At the one-shot HSE06 on r2SCAN+rVV10 orbitals and geometries level, a free-standing (100) film of 6 cation layers cut from polar orthorhombic (Pca21) HfO2 (polar axis c, with 2 × (O replaced by 2 F) on each face per 25 Å² cell) (remark: this method missed its lab check; the k-mesh can miss a band edge) shows an ionization energy from the bulk VBM averaged over both surfaces of 10.21 eV.
At the one-shot HSE06 on r2SCAN+rVV10 orbitals and geometries level, a substrate-free Hf0.5Zr0.5O2 film with a thickness of 8 cation layers, cut parallel to the (110) plane of the polar Pca21 crystal (each surface takes up 3 O as peroxide per 37 Å² cell, polar direction c, Hf and Zr ordered in alternate layers) (remark: this method missed its lab check; the k-mesh can miss a band edge) shows an ionisation energy from the bulk band edge (face with the higher vacuum level) of 9.90 eV and an ionization energy from the bulk VBM at the surface with the lower vacuum level of 9.49 eV.
According to one-shot HSE06 on r2SCAN+rVV10 orbitals and geometries, an antipolar o-ZrO2 (100) film (Pbca, freestanding, 6 cation layers thick) (top and bottom surfaces each with 1 NH3 added per 27 Å², Miller indices of the 10.1 × 5.3 × 5.1 Å cell) (remark: this method missed its lab check; sensitive to the arrangement of H; the k-mesh can miss a band edge) has an ionization energy from the bulk VBM averaged over both surfaces of 6.53 eV.
At the HSE06 on r2SCAN+rVV10 geometries level, a freestanding anatase (I41/amd) TiO2 (001) slab with 2 cation layers (bare surfaces) (remark: this method missed its lab check; the k-mesh can miss a band edge) shows an ionization energy from the bulk VBM averaged over both surfaces of 7.27 eV.
According to HSE06 on r2SCAN+rVV10 geometries, a substrate-free film of 2 cation layers cut parallel to (10-10) from a wurtzite-type AlN crystal (P63mc) (bare surfaces) (remark: this method missed its lab check; it may have no barrier to the lower form; only metastable; the k-mesh can miss a band edge) has an ionization energy from the bulk VBM averaged over both surfaces of 6.69 eV.
According to HSE06 on r2SCAN+rVV10 geometries, an unsupported (001) thin film of β-phase (C2/m) Ga2O3 with a thickness of 3 cation layers (bare slab, Miller indices for a 12.2 × 3.0 × 5.8 Å cell) (remark: not checked against measurements; it may have no barrier to the lower form; only metastable; the k-mesh can miss a band edge) has an ionization energy of the surface with the higher vacuum level of 7.89 eV, a depth of the valence band maximum below the lower of the two surface vacuum levels of 7.77 eV, an E_vac − E_CBM at the surface with the higher vacuum level of 5.40 eV, a χ (surface with lower E_vac) of 5.28 eV and a theoretical VBM–CBM gap (counting any surface states) of 2.49 eV.